Simulation summary

one Ga atom on free-standing graphene with a trivacancy / HSE06+rVV10 on r2SCAN+rVV10 geometries (remark: not checked against measurements; the path didn't fully converge; a trap on the path costs more to leave; leaving the opening costs more) / barrier to pass through the sheet from where it lands 0.22 eV
C (No. 227), As–vacancy pair (AsC–VC), charge 0, spin 1/2, about C2h symmetry, nucleus: C with 4 C at 1.52 to 1.56 Å, 1.52 Å from the atom with the most spin, mean of 4 alike / r2SCAN on HSE06 geometries / net spin on the atom (in its Voronoi cell) 0.008 electrons